| formula | case | functional | remark | result |
|---|---|---|---|---|
| polar orthorhombic (Pca21) Hf$_{0.5}$Zr$_{0.5}$O$_{2}$ with Zn on 3.12% of the cation sites and compensating vacancies on 1.56% of the O sites | epitaxially strained to the (001) plane of the polar phase at +2% biaxial strain, in its own lowest-energy orientation, single Zr$_{16}$Hf$_{15}$ZnO$_{63}$ SQS | r2SCAN+rVV10 | - | volume per cation site 34.24 Å³; mean in-plane stress (positive if tensile) 5.7 GPa |
| polar orthorhombic Hf$_{0.5}$Zr$_{0.5}$O$_{2}$ (No. 29) with 3.12% of the anions replaced by N and 1.56% of the O sites vacant to balance charge | 0% biaxially strained (001) film, disorder represented by a single Hf$_{16}$Zr$_{16}$O$_{61}$N$_{2}$ SQS, concerted polarization flip along the tetragonal pathway | r2SCAN+rVV10 | the tetragonal structure is distorted | volume per cation site (at the transition state) 33.66 Å³; calculated band gap (at the transition state) 3.88 eV |
| polar orthorhombic (Pca21) Hf$_{0.5}$Zr$_{0.5}$O$_{2}$ with Ba on 3.12% of the cation sites and compensating vacancies on 1.56% of the O sites | (001)-oriented film at -3% biaxial strain, single Zr$_{16}$Hf$_{15}$BaO$_{63}$ special quasirandom structure, lowest unconstrained polarization-switching path found for 32 formula units | r2SCAN+rVV10 | - | volume per cation site (at the transition state) 32.53 Å³; calculated band gap (at the transition state) 4.27 eV |
| polar orthorhombic (Pca21) HfO$_{2}$ with Mg on 6.25% of the cation sites and compensating vacancies on 3.12% of the O sites | +2% biaxially strained (111) film, disorder represented by a single Hf$_{30}$Mg$_{2}$O$_{62}$ SQS, concerted polarization flip along the tetragonal pathway | r2SCAN+rVV10 | the tetragonal structure is distorted | volume per cation site (at the transition state) 33.55 Å³; calculated band gap (at the transition state) 4.64 eV |
| layered hexagonal (held flat) AlN with Zn on 8.33% of the cation sites and Sn on 8.33% of the cation sites | stress-free, one quasi-random Al40Zn4Sn4N48 cell | r2SCAN+rVV10 | - | volume per cation site 20.52 Å³; c/a ratio 1.289 |
| polar orthorhombic (Pca21) ZrO$_{2}$ with Sc on 12.5% of the cation sites and compensating vacancies on 3.12% of the O sites | -2% biaxially strained (001) film, disorder represented by a single Zr$_{28}$Sc$_{4}$O$_{62}$ SQS, concerted polarization flip along the tetragonal pathway | r2SCAN+rVV10 | the polar phase is strongly distorted | volume per cation site (at the transition state) 32.77 Å³; calculated band gap (at the transition state) 4.22 eV |
| polar orthorhombic (Pca21) Hf$_{0.5}$Zr$_{0.5}$O$_{2}$ with Sr on 3.12% of the cation sites and compensating vacancies on 1.56% of the O sites | epitaxially strained to the (111) plane of the polar phase at +2% biaxial strain, in its own lowest-energy orientation, single Zr$_{16}$Hf$_{15}$SrO$_{63}$ SQS | r2SCAN+rVV10 | - | volume per cation site 34.53 Å³; mean in-plane stress (positive if tensile) 6.3 GPa |
| rock salt Zn0.67Mg0.33O with Ge on 4.17% of the cation sites and compensating vacancies on 4.17% of the cation sites | stress-free, one quasi-random Zn28Mg16Ge2O48 cell | r2SCAN+rVV10 | - | volume per cation site 18.90 Å³ |